Computed values

We ran RPBE//r²SCAN+rVV10 on the reaction O(g) → O(surface) on initially bare Ru(10-10), after adsorbing 1.1 O per nm² (0.92 nm² cell) (remark: r2SCAN+rVV10 missed its lab check; its electronic state is in doubt; r2SCAN+rVV10's magnetism here may be an artefact) and found that its mean energy change of the reaction on going from zero to this coverage is -5.27 eV. We ran RPBE//r²SCAN+rVV10 on the reaction O(g) → O(surface) on initially bare TiN(100), after adsorbing 16.8 O per nm² (0.71 nm² cell) (remark: not checked against measurements; a rebuilt layer, which a real surface needn't reach; the slab may be too thin) and found that its mean energy change of the reaction on going from zero to this coverage is -5.78 eV. When the reaction O(g) → O(surface) on 4H-SiC(0001), with one H on each top Si atom, after adsorbing 24.4 O per nm² (cell area 0.98 nm²) is calculated with rev-vdW-DF2//r²SCAN+rVV10 (remark: r2SCAN+rVV10 missed its lab check on metals; a rebuilt layer, which a real surface needn't reach; on the hexagonally stacked one of this polytype's two terraces), the mean energy change of the reaction on going from zero to this coverage is -6.66 eV. We ran RPBE//r²SCAN+rVV10 on the reaction Cl(g) → Cl(surface) on initially unpassivated iridium (111) surface with chlorine adsorbed to an areal density of 1.3 atoms/nm² (cell area 0.76 nm²) (remark: r2SCAN+rVV10 missed its lab check) and found that its mean energy change of the reaction on going from zero to this coverage is -2.54 eV. When the reaction O(surface) + Cl2(g) → 2 Cl(surface) + 1/2 O2(g) on initially clean monoclinic ZrO₂(1̄11) with 6.8 O per nm² each replaced by 2 Cl (cell area 1.33 nm²) is calculated with rev-vdW-DF2//r²SCAN+rVV10 (remark: not checked against measurements; a rebuilt layer, which a real surface needn't reach), the mean energy change of the reaction on going from zero to this coverage is -0.03 eV. When the reaction F(g) → F(surface) on initially clean InP(110) after adsorption of 1.4 F atoms per nm² (cell area 1.47 nm²) is calculated with r²SCAN+rVV10 (remark: this method missed its lab check on metals), the mean energy change of the reaction on going from zero to this coverage is -3.98 eV. When the reaction OH(surface) + HCl(g) → Cl(surface) + H2O(g) on Cl-substituted, OH-terminated amorphous Al₂O₃ (rearranged, 0.9 OH nm⁻² replaced) (cell area 1.11 nm²) is calculated with HSE06//r²SCAN+rVV10 (remark: not checked against measurements; one patch of a glass that a learned potential made), the mean energy change of the reaction on going from zero to this coverage is -0.39 eV. When the reaction HCl(g) → HCl(surface, split or whole) on rearranged bare β-Ga₂O₃(010) after HCl adsorption to a coverage of 5.1 nm⁻² (cell area 1.37 nm²) is calculated with RPBE//r²SCAN+rVV10 (remark: not checked against measurements; a rebuilt layer, which a real surface needn't reach), the mean energy change of the reaction on going from zero to this coverage is -1.26 eV and the average ΔE of reaction over the coverage range from 2.9 per nm² to the present coverage is -0.55 eV. We ran rev-vdW-DF2//r²SCAN+rVV10 on the reaction HCl(g) → HCl(surface, split or whole) on OH-covered amorphous HfO₂ (6.7 nm⁻²) at a HCl coverage of 5.0 nm⁻² (cell area 1.20 nm²) (remark: not checked against measurements; a rebuilt layer, which a real surface needn't reach; one patch of a glass that a learned potential made) and found that its mean energy change of the reaction on going from zero to this coverage is -1.10 eV and its average ΔE of reaction over the coverage range from 3.3 per nm² to the present coverage is -0.74 eV. When the reaction F(g) → F(surface) on initially bare Si0.5Ge0.5(100), with buckled dimers (p(2×2)), after adsorbing 6.5 F per nm² (1.23 nm² cell) is calculated with rev-vdW-DF2//r²SCAN+rVV10 (remark: r2SCAN+rVV10 missed its lab check on metals; a rebuilt layer, which a real surface needn't reach; one random arrangement of the alloy), the mean energy change of the reaction on going from zero to this coverage is -5.42 eV. We ran r²SCAN+rVV10 on the reaction 1/2 F2(g) → F(surface) on initially unpassivated aluminum (110) surface with fluorine adsorbed to an areal density of 26.7 atoms/nm² (cell area 0.90 nm²) (remark: this method missed its lab check; a rebuilt layer, which a real surface needn't reach) and found that its mean energy change of the reaction on going from zero to this coverage is -4.97 eV and its average ΔE of reaction over the coverage range from 17.8 per nm² to the present coverage is -5.19 eV. When the reaction 1/2 H2(g) → H(surface) on initially unpassivated silicon (111), 2×2 adatom model with rest atoms, after adsorbing 11.7 hydrogen atoms per nm² (cell area 1.53 nm²) is calculated with RPBE//r²SCAN+rVV10 (remark: r2SCAN+rVV10 missed its lab check on metals; a rebuilt layer, which a real surface needn't reach), the mean energy change of the reaction on going from zero to this coverage is -0.57 eV and the average ΔE of reaction over the coverage range from 10.4 per nm² to the present coverage is -0.07 eV. When the reaction S(surface) + HCl(g) + 1/2 H2(g) → Cl(surface) + H2S(g) on monolayer MoS2, after replacing 8.6 S per nm² by Cl (1.40 nm² cell) is calculated with HSE06//r²SCAN+rVV10 (remark: not checked against measurements; a rebuilt layer, which a real surface needn't reach), the mean energy change of the reaction on going from zero to this coverage is 1.24 eV and the average ΔE of reaction over the coverage range from 5.7 per nm² to the present coverage is 0.63 eV. We ran rev-vdW-DF2//r²SCAN+rVV10 on the reaction 1/2 I2(g) → I(surface) on initially unpassivated platinum (111) surface with iodine adsorbed to an areal density of 5.0 atoms/nm² (cell area 0.80 nm²) (remark: r2SCAN+rVV10 missed its lab check; r2SCAN+rVV10's magnetism here may be an artefact) and found that its mean energy change of the reaction on going from zero to this coverage is -1.64 eV and its average ΔE of reaction over the coverage range from 3.7 per nm² to the present coverage is -1.45 eV. We ran RPBE//r²SCAN+rVV10 on the reaction OH(surface) + 1/2 F2(g) → F(surface) + 1/2 O2(g) + 1/2 H2(g) on hydroxylated anatase TiO₂ (001) slab, 4.7 terminal OH per nm², 0.8 OH per nm² replaced by F (cell area 1.28 nm²) (remark: not checked against measurements) and found that its mean energy change of the reaction on going from zero to this coverage is -0.87 eV. When the reaction H(g) → H(surface) on initially unpassivated copper (100) surface with hydrogen adsorbed to an areal density of 7.9 atoms/nm² (cell area 1.01 nm²) is calculated with rev-vdW-DF2//r²SCAN+rVV10 (remark: r2SCAN+rVV10 missed its lab check; a rebuilt layer, which a real surface needn't reach), the mean energy change of the reaction on going from zero to this coverage is -2.57 eV. We ran HSE06//r²SCAN+rVV10 on the reaction O(surface) + Cl2(g) → 2 Cl(surface) + 1/2 O2(g) on low-quartz SiO₂(0001), initially bare with surface Si-O-Si linkages, after 3.5 O per square nanometer are each substituted with 2 Cl (cell area 1.44 nm²) (remark: not checked against measurements; a rebuilt layer, which a real surface needn't reach) and found that its mean energy change of the reaction on going from zero to this coverage is 0.87 eV. We ran HSE06//r²SCAN+rVV10 on the reaction O(surface) + Cl2(g) → 2 Cl(surface) + 1/2 O2(g) on initially bare rutile SnO2(110), after replacing 4.7 O per nm² by 2 Cl each (1.29 nm² cell) (remark: not checked against measurements; sensitive to the slab's thickness) and found that its mean energy change of the reaction on going from zero to this coverage is -0.76 eV. We ran r²SCAN+rVV10 on the reaction NH2(surface) + 1/2 Cl2(g) → Cl(surface) + 1/2 N2(g) + H2(g) on AlN(10-10), with one NH2 on each top Al and one H on each top N, after replacing 4.3 NH2 per nm² by Cl (0.93 nm² cell) (remark: not checked against measurements) and found that its mean energy change of the reaction on going from zero to this coverage is -0.95 eV. When the reaction HCl(g) → Cl(surface) + 1/2 H2(g) on initially unpassivated tungsten (110) surface with chlorine adsorbed to an areal density of 14.2 atoms/nm² (cell area 0.85 nm²) is calculated with r²SCAN+rVV10 (remark: this method missed its lab check; a rebuilt layer, which a real surface needn't reach), the mean energy change of the reaction on going from zero to this coverage is -1.21 eV. We ran r²SCAN+rVV10 on the reaction 1/2 H2(g) → H(surface) on initially unpassivated rhodium (111) surface with hydrogen adsorbed to an areal density of 5.4 atoms/nm² (cell area 0.75 nm²) (remark: this method missed its lab check; its electronic state is in doubt; r2SCAN+rVV10's magnetism here may be an artefact) and found that its mean energy change of the reaction on going from zero to this coverage is -0.62 eV and its average ΔE of reaction over the coverage range from 4.0 per nm² to the present coverage is -0.62 eV. We ran RPBE//r²SCAN+rVV10 on the reaction 1/2 Cl2(g) → Cl(surface) on initially unpassivated nickel (111) surface with chlorine adsorbed to an areal density of 6.4 atoms/nm² (cell area 0.62 nm²) (remark: r2SCAN+rVV10 missed its lab check; its electronic state is in doubt) and found that its mean energy change of the reaction on going from zero to this coverage is -1.67 eV and its average ΔE of reaction over the coverage range from 4.8 per nm² to the present coverage is -1.58 eV. We ran RPBE//r²SCAN+rVV10 on the reaction HF(g) → HF(surface, split or whole) on hydroxylated (111) surface of bixbyite In₂O₃ with 3.4 bridging OH groups per nm², following adsorption of 3.4 HF per nm² (cell area 1.78 nm²) (remark: not checked against measurements; a rebuilt layer, which a real surface needn't reach) and found that its mean energy change of the reaction on going from zero to this coverage is -0.86 eV and its average ΔE of reaction over the coverage range from 2.3 per nm² to the present coverage is -0.73 eV. We ran RPBE//r²SCAN+rVV10 on the reaction 1/2 F2(g) → F(surface) on initially unpassivated molybdenum (100) surface with fluorine adsorbed to an areal density of 2.5 atoms/nm² (cell area 0.79 nm²) (remark: r2SCAN+rVV10 missed its lab check; a rebuilt layer, which a real surface needn't reach; r2SCAN+rVV10's magnetism here may be an artefact) and found that its mean energy change of the reaction on going from zero to this coverage is -4.01 eV and its average ΔE of reaction over the coverage range from 1.3 per nm² to the present coverage is -3.94 eV.